According to ωB97M-V/SMD//B3LYP-D4, the transition state in the aqueous cleavage of the W-O bond of WO2(OH)-OWO2OH (a cluster model of WO3) by OH⁻ (3 further explicit waters, etchant at 1 mol/L, hydrolysis; at this point: W-O breaks) has a Wiberg bond index (WBI) for the W-O bond to the departing group of 0.07, a net atomic charge of the tungsten centre from intrinsic atomic orbitals of 2.08 e and an IAO-derived partial atomic charge on the O being displaced of -0.84 e.
According to ωB97M-V/SMD//B3LYP-D4, intermediate 2 of the aqueous WO2(OH)-OWO2OH + H2SO4 reaction (W-O bond breaking, cluster model of WO3) (3 further explicit waters, etchant at 1 mol/L, its parts already together, a path on which the metal first binds the new group; at this point: with the bond whole and a new group other than water on the metal) has a Wiberg bond index (WBI) for the W-O bond to the departing group of 0.69, a net atomic charge of the tungsten centre from intrinsic atomic orbitals of 2.05 e and an IAO-derived partial atomic charge on the O being displaced of -0.79 e.
At the ωB97M-V/SMD//B3LYP-D4 level, the WO3 model cluster WO2(OH)-OWO2OH at the first transition state of its tungsten–oxygen bond cleavage by HF in aqueous medium (3 further explicit waters, etchant at 1 mol/L, a path on which the metal first binds the new group; at this point: W-F forms) shows a Wiberg bond index (WBI) for the W-O bond to the departing group of 0.93, a net atomic charge of the tungsten centre from intrinsic atomic orbitals of 2.12 e, an IAO-derived partial atomic charge on the O being displaced of -0.81 e and a WBI of the forming W–F bond of 0.04.
According to ωB97M-V/SMD//B3LYP-D4, the first transition state in the aqueous cleavage of the W-O bond of WO2(OH)-OWO2OH (a cluster model of WO3) by two HF (3 further explicit waters, etchant at 1 mol/L, its parts already together, a path on which the metal first binds the new group; at this point: W-F forms) has a Wiberg bond index (WBI) for the W-O bond to the departing group of 0.97, a net atomic charge of the tungsten centre from intrinsic atomic orbitals of 2.14 e, an IAO-derived partial atomic charge on the O being displaced of -0.81 e and a WBI of the forming W–F bond of 0.05.
At the ωB97M-V/SMD//B3LYP-D4 level, the first transition state in the aqueous cleavage of the W-O bond of WO2(OH)-OWO2OH (a cluster model of WO3) by H2O2 (keeping its O-O bond) (3 further explicit waters, etchant at 1 mol/L, a path on which the metal first binds the new group; at this point: W-O forms) shows a Wiberg bond index (WBI) for the W-O bond to the departing group of 0.55, a net atomic charge of the tungsten centre from intrinsic atomic orbitals of 2.11 e and an IAO-derived partial atomic charge on the O being displaced of -0.83 e.